Calculated properties

Zn-doped GaN (P63mc, 2.08% of Ga sites substituted, 9.2×10²⁰ cm⁻³), periodically repeated neutral impurity with 3m point symmetry, at the pure host's r2SCAN lattice constants; r2SCAN meta-GGA (remark: not checked against measurements); mean nearest-neighbor distance of Zn 2.009 Å; shortest nearest-neighbor distance of Zn 2.006 Å; longest nearest-neighbor distance of Zn 2.010 Å; displacement of Zn from the lattice site 0.01 Å; mean nearest-neighbor distance of the replaced atom in the undoped host 1.948 Å